{"formula": "clean (0001) facet of Ru", "case": "reaction SiH2(NEt2)2 → SiH(NEt2)2* + H* (SiH2(NEt2)2 = bis(diethylamino)silane) at a full inhibitor layer of butanethiol (bound by BuSH → C4H9S* + ½ H2; 5.7 per nm²), less one molecule per cell,, 1.57 nm² cell, gas at 10 Pa", "xc": "transition-state theory on r²SCAN+rVV10", "remark": "not checked against measurements; an unconfirmed saddle; assumes that the H is carried off; with estimated vibrations", "log10 of the net turnover frequency in s⁻¹ at 150 °C, neglecting competing reactions": -6.3, "log10 of the net turnover frequency in s⁻¹ at 250 °C, neglecting competing reactions": -5.8, "log10 of the net turnover frequency in s⁻¹ at 350 °C, neglecting competing reactions": -5.4}
{"formula": "bare CoSi2(111), ending in a Si-Co-Si trilayer", "case": "RuO4 adsorbed, 1.10 nm² cell", "xc": "r²SCAN+rVV10", "remark": "not checked against measurements", "energy change on adsorption of the intact molecule (negative if bound) [eV]": -5.99}
{"formula": "chlorinated monoclinic HfO2(-111) surface with 2.3 terminal and 6.9 bridging Cl atoms per nm²", "case": "reaction Ru(tmm)(CO)3 → Ru(tmm)(CO)2* + CO (Ru(tmm)(CO)3 = tricarbonyl(trimethylenemethane)ruthenium), 1.31 nm² cell", "xc": "HSE06-D3(BJ)//r²SCAN+rVV10", "remark": "not checked against measurements; includes the strain of a crowded layer", "energy change of reaction from isolated reactants to adsorbed products [eV]": 0.70, "ΔE, separated reactants → separated products [eV]": 0.95, "reaction energy for desorption of the gaseous product [eV]": 0.25}
{"formula": "adsorbate-free Si0.5Ge0.5(100) with p(2×2) dimer buckling", "case": "Si3H8 adsorbed, 1.22 nm² cell, gas at 10 Pa", "xc": "transition-state theory on r²SCAN+rVV10", "remark": "not checked against measurements; one random arrangement of the alloy", "base-10 logarithm of the equilibrium fractional coverage of the intact adsorbate at 250 °C, without reactions": -6.0}